First-principles data

Crystal	Symmetry	Case	Method	Remark	Result
bare, unpassivated NiSi(010) (space group No. 62, Pnma setting, b shortest)	-	Cl atom (bonded to Si of the surface) of reacted MoOCl4 (split into Cl3MoO (on Ni and Si) and Cl (on Si)), adsorbed at a surface density of 0.89 × 10¹⁴ per cm²	RPBE ΔSCF on r2SCAN+rVV10 geometries	its lab check passed, but had no case like this; the thin slab distorts; the surface is metastable, as it has a lower form; other products may be lower	Cl 2p3/2 core-level binding energy relative to E<sub>F</sub> (calibrated against one experimental peak) 198.41 eV
gas-phase reaction AlCl2(NEt2) → AlCl(NEt2) + Cl	-	-	a collision-limit estimate on ωB97M-V//PBE0-D3(BJ)	not checked against measurements	log10 k<sub>∞</sub> (s⁻¹), upper bound, 200 °C -38.5; log10 k<sub>∞</sub> (s⁻¹), upper bound, 300 °C -28.7; log10 k<sub>∞</sub> (s⁻¹), upper bound, 400 °C -21.9
bare NiAl(110)	-	O atom (bonded to H and O, and to Al of the surface) of intact adsorbed H2O2, coverage 1.08 per nm²	r2SCAN ΔSCF on r2SCAN+rVV10 geometries	its lab check passed, but had no case like this; at best metastable, as a reacted form is lower	O 1s core-level binding energy relative to E<sub>F</sub> (calibrated against one experimental peak) 533.35 eV
gas-phase reaction CoHI → Co + HI	-	-	transition-state theory on r2SCAN-D4//ωB97M-V	not checked against measurements; the saddle lies below the separated products; spin-orbit coupling is treated only roughly	log10 of the high-pressure-limit unimolecular rate constant k∞ in s⁻¹ at 200 °C -10.6; log10 of the high-pressure-limit unimolecular rate constant k∞ in s⁻¹ at 300 °C -6.2; log10 of the high-pressure-limit unimolecular rate constant k∞ in s⁻¹ at 400 °C -3.1
interstitial oxygen near the interface of SiO<sub>2</sub> on Si<sub>3</sub>N<sub>4</sub>	-	5.5 Å into the amorphous SiO2 from interface 1, bonded to 2 Si at charge 0, bonded to 2 Si at charge -2, Fermi level at the VBM of amorphous Si3N4, against O2 molecules	HISS	one site in one model; the defect moves or rebonds away from this site; not checked against measurements	defect formation energy in charge state 0 1.03 eV
Br⁻ + AsO<sub>2</sub>⁺ ion-pair channel of gas-phase AsO<sub>2</sub>Br under electron impact	-	-	B2GP-PLYP-D3(BJ)//ωB97X-D3(BJ)	not checked against measurements	reaction threshold energy from thermochemistry at 0 K 9.58 eV
the aqueous reaction NH3 + SiH(SiH3)3 → Si(NH2)(SiH3)3 + H2	-	undissociated molecules at 1 mol/L in pure water, no explicit solvent	LC-ωPBE-D3(BJ)/SMD//B3LYP-D4	checked against only a few measurements	Gibbs free energy of reaction at 25 °C 1.0 kJ/mol
amorphous InGaZnO4 of low density (4.75 g/cm³)	-	O atom (bonded to 2 Ga and 1 Zn; 3.89 Å from the defect) at interstitial H (charge +1; as a hydroxyl; nearest metals Ga at 2.4 Å, Ga at 2.6 Å, Zn at 2.7 Å, Zn at 2.9 Å and In at 3.2 Å)	LAK on r2SCAN geometries	such values missed their lab check; a learned potential made the glass	C_Q(¹⁷O) 3.25 MHz
SiFI/CoSi(100) with mixed Co/Si termination	-	-	rev-vdW-DF2	-	minimum bond length from adsorbed-species silicon to surface cobalt 2.21 Å; shortest bond between an Si atom of the adsorbate and an Si atom of the surface 2.65 Å; minimum bond length from adsorbed-species iodine to surface cobalt 2.61 Å; minimum bond length from adsorbed-species iodine to surface silicon 3.11 Å; F–Si bond distance in the adsorbate 1.62 Å; Si–I bond distance in the adsorbate 2.77 Å
α-Al2O3	R-3c	interstitial Fe, charge +3, spin 1/2, about Ci symmetry	DD-PBE0 on HSE06 geometries	-	total aluminum spin population 0.00 electrons; total iron spin population 0.99 electrons; total oxygen spin population 0.01 electrons
gas-phase reaction SnEtCl3 → SnCl3 + Et	-	-	PBE0-D3(BJ)	-	bond dissociation energy at 298 K (as an enthalpy) 259.6 kJ/mol; molar reaction entropy Δ_rS_m at 298 K and 1 bar 183 J/(mol K)
rearranged form of amorphous SiO2 with F	-	one impact of a neutral 25 eV Ar atom, incident along the normal, on a line that passes 0.81 Å from F at the top and 1.47 Å from Si 1.3 Å below the top, slab at 0 K	r2SCAN molecular dynamics	the total energy wasn't well conserved; one trajectory, not a mean; a learned potential made the glass	final E<sub>k</sub>(remaining atoms) at t = 588 fs 4.32 eV; end-of-run PE gain (after 588 fs) 6.60 eV; E<sub>diss</sub> (damping into the surrounding solid, end of the 588 fs run) 14.57 eV
monoclinic InAl<sub>7</sub>N<sub>8</sub>	Cm	iridium atom occupying an aluminum lattice site, ordered alloy, Wyckoff position 4b, coordinated by 4 N at an average distance of 1.90 Å	hybrid DFT (HSE06)	spin-orbit coupling matters here, and is left out; less sure for a partly filled d or f shell; the host's gap may be too narrow	ε(+1/+2) − E<sub>v</sub> 1.29 eV; E<sub>c</sub> − ε(+1/+2) 3.26 eV; ε(0/+1) − E<sub>v</sub> 2.08 eV; E<sub>c</sub> − ε(0/+1) 2.47 eV; ε(-1/0) − E<sub>v</sub> 3.07 eV; E<sub>c</sub> − ε(-1/0) 1.48 eV
the reaction CH3CHCH2* → CH3CHCH* + H* on Al/Co-terminated CoAl(110)	-	-	harmonic transition-state theory on rev-vdW-DF2	this method missed its lab check on barriers	lg(k<sub>fwd</sub>/s⁻¹) at 200 °C 11.5; lg(k<sub>fwd</sub>/s⁻¹) at 300 °C 11.9; lg(k<sub>fwd</sub>/s⁻¹) at 400 °C 12.1; log10 of the backward rate constant in site⁻¹ s⁻¹ at 300 °C and unit coverages 8.4; log10 of the reactive uptake coefficient per gas-surface collision at T = 300 °C 0.0
Co native oxide surface model: wurtzite CoO(0001), 5.7 OH/nm², all bridging	-	HfCl4 adsorbed on a full inhibitor layer of butanethiol (bound by BuSH + OH* → C4H9S* + H2O; 5.7 per nm²), less one molecule per cell,, surface cell area 1.40 nm², p = 10 Pa	transition-state theory on HSE06-D3(BJ)//r2SCAN+rVV10	not checked against measurements; with estimated vibrations	log10 of the equilibrium fractional coverage of the molecular (non-dissociated) precursor state at 250 °C, ignoring its reactions -2.4
clean (110) surface of molybdenum	-	surface Mo atom (bonded to H and 10 Mo, and to C and Al of the adsorbate; 0.1 Å above the adsorbate-free surface's top heavy atom) beside reacted AlEt3 (split into C4H10Al (on Mo) and C2H5 (on Mo)), adsorbed at a surface density of 0.89 × 10¹⁴ per cm²	r2SCAN+rVV10	other products may be lower	bond length d(Mo-H) 2.07 Å; smallest bond length d(Mo–Mo) 2.65 Å; longest Mo–Mo bond 3.19 Å; Mo–C bond length to the adsorbate 2.35 Å; Mo–Al bond length to the adsorbate 2.99 Å